With transition-state theory on HSE06-D3(BJ)//r2SCAN+rVV10 (no better than guessing on published processes), we obtain for the initial uptake of methylsilane with no inhibitor on bare Si(100), with buckled dimers (p(2×2)) versus methylated amorphous SiO2 (a model of SiOCH), with 2.8 Si-CH3 and 1.4 OH per nm² (precursor at 10 Pa) (remark: r2SCAN+rVV10 missed its lab check on sticking probabilities; first steps on ideal surfaces, not a film's selectivity; one patch of a glass that a learned potential made; the limits are for a further step that takes 1 s or no time; the slab may have a lower form; this approach missed its lab check on selectivity; uptake on bare Si may be too low) a lower bound of the common logarithm of the bare Si to SiOCH uptake-rate ratio at T = 600 °C of 7.9 and a high end of the range of log10(rate of uptake on adsorbate-free Si / rate on SiOCH) at 600 °C of 8.9.